Calculated properties

Within r2SCAN meta-GGA, the titanium-strontium pair (Ti_Hf–Sr_Hf) in HfO2 (space group Pca2_1, #29) (in its lowest form at each charge) (remark: the pair may not be bound; not checked against measurements) is found to have a transition level above valence band (-3/-4) of 4.83 eV, a pressure coefficient of the transition level's height above the valence band (-3/-4) of 27 meV/GPa and a pressure coefficient of the transition level's depth below the conduction band (-3/-4) of -16 meV/GPa.